First-principles data

## amorphous MoO3, OH coverage 4.1 nm⁻² (native MoOx model), bis(ethylcyclopentadienyl)ruthenium adsorbed on a full inhibitor layer of pyridine (bound by pyridine → C5H4N* + H*; 2.0 per nm²), less one molecule per cell,, 1.46 nm² slab cell, gas phase at 10 Pa
transition-state theory on HSE06-D3(BJ)//r2SCAN+rVV10 results
remark: not checked against measurements; one patch of a glass that a learned potential made; with estimated vibrations
common logarithm of the fraction of sites occupied by the intact molecule at equilibrium at 250 °C, disregarding reactions: -5.8

## pristine Cu(111), reaction [C5H9O2]* + HfCl4 → Cl* + [C5H9O2]HfCl3* at a full inhibitor layer of pivalic acid (bound by tBuCOOH → C5H9O2* + ½ H2; 3.4 per nm²), 1.48 nm² slab cell, gas phase at 10 Pa
transition-state theory on r2SCAN+rVV10 results
remark: not checked against measurements; from a constrained structure, not a true saddle; the top may be a constrained point on the way into the layer; with estimated vibrations
log10 A (s⁻¹), reaction from the adsorbed state, 250 °C: 12.7
log10 k_fwd (k_fwd in s⁻¹, adsorbed reactant) at 250 °C: 8.0
log10(forward TOF / s⁻¹) at 250 °C, without the back reaction: -2.1

## amorphous HfO2 surface with an OH density of 6.7 nm⁻², HfCl4 adsorbed on a full inhibitor layer of 1,2,4-triazole (bound by triazole + OH* → C2H2N3* + H2O; 4.2 per nm²), less one molecule per cell,, 1.19 nm² surface unit cell
r2SCAN+rVV10 results
remark: not checked against measurements; one patch of a glass that a learned potential made; the adsorbed precursor has a lower state, perhaps behind a barrier
adsorption energy for molecular (undissociated) adsorption, negative if favorable: -1.41 eV

## pristine Ru(0001), reaction C2H5S2* → C2H4 + HS* + S* at a full inhibitor layer of 1,2-ethanedithiol (bound by ethanedithiol → C2H5S2* + ½ H2; 3.2 per nm²), 1.57 nm² surface unit cell
transition-state theory on optB88-vdW//r2SCAN+rVV10 results
remark: r2SCAN+rVV10 missed its lab check on layers' densities and losses; faster ways of decomposing weren't searched; other bonds change too; the product can fall back, so it assumes a further step that takes 1 s; the products may lie far above their lowest places; with estimated vibrations
log10 of the site-normalized net reaction rate in s⁻¹ at 150 °C, with competing channels neglected: 12.6
log10 of the site-normalized net reaction rate in s⁻¹ at 250 °C, with competing channels neglected: 12.7
log10 of the site-normalized net reaction rate in s⁻¹ at 350 °C, with competing channels neglected: 12.7
log10 of the site-normalized net reaction rate in s⁻¹ at 450 °C, with competing channels neglected: 11.7

## pristine Mo(110), reaction [O]* + Ru(tmm)(CO)3 → [O]Ru(tmm)(CO)2* + CO (Ru(tmm)(CO)3 = tricarbonyl(trimethylenemethane)ruthenium) at a full inhibitor layer of acetic acid (bound by AcOH → C2H3O* + O* + ½ H2; 3.9 per nm²), less one molecule per cell,, 1.54 nm² slab cell, gas phase at 10 Pa
transition-state theory on rev-vdW-DF2//r2SCAN+rVV10 results
remark: not checked against measurements; from a constrained structure, not a true saddle; the top may be a constrained point on the way into the layer; with estimated vibrations
log10 k_fwd (k_fwd in s⁻¹, adsorbed reactant) at 250 °C: 9.7
log10 of the reverse rate constant in s⁻¹ at 250 °C: 6.0
log10(forward TOF / s⁻¹) at 250 °C, without the back reaction: -0.4

## AlN(0001), with NH2 on three in four of the top Al atoms and NH3 on the rest, carrying the product of N-H* + Ru(dmpd)2 → N-Ru(dmpd)* + Hdmpd, reaction Ru(dmpd)* + H2 → RuH* + Hdmpd, 1.00 nm² surface unit cell
HSE06-D3(BJ)//r2SCAN+rVV10 results
remark: not checked against measurements; a structure isn't fully relaxed; the polar slab has an unscreened field; the precursor's own reaction is doubtful; the reference surface relaxed to a lower form
reaction energy from the separated reactants to the separated products: 2.70 eV
desorption energy E_des of the gas-phase product: 2.33 eV

## pristine W(110), reaction Hf(MeCp)2Me(OMe) → C14H19HfO* + H* (by C-H scission; Hf(MeCp)2Me(OMe) = methoxo(methyl)bis(methylcyclopentadienyl)hafnium) at a full inhibitor layer of butanethiol (bound by BuSH → C4H9S* + ½ H2; 6.1 per nm²), 1.48 nm² surface unit cell
optB88-vdW//r2SCAN+rVV10 results
remark: not checked against measurements; from a constrained structure, not a true saddle
E_TS − E(separated reactants): 7.26 eV
E_TS − E_IS, with the adsorbed state as initial state (IS): 8.02 eV
transition-state energy difference between the inhibited and uninhibited surfaces (inhibited − uninhibited, each at its best site): 9.49 eV

## hydroxylated m-ZrO2(-111) with 4.5 bridging OH/nm², reaction O-H* + Ru(EtCp)(dmpd) → O-Ru(EtCp)* + Hdmpd (Ru(EtCp)(dmpd) = (2,4-dimethylpentadienyl)(ethylcyclopentadienyl)ruthenium), 1.33 nm² slab cell, gas phase at 10 Pa
transition-state theory on optB88-vdW//r2SCAN+rVV10 results
remark: r2SCAN+rVV10 missed its lab check on sticking probabilities
log10 of the site-normalized net reaction rate in s⁻¹ at 150 °C, with competing channels neglected: -3.7
log10 of the site-normalized net reaction rate in s⁻¹ at 250 °C, with competing channels neglected: -3.0
log10 of the site-normalized net reaction rate in s⁻¹ at 350 °C, with competing channels neglected: -2.5
log10 of the site-normalized net reaction rate in s⁻¹ at 450 °C, with competing channels neglected: -2.1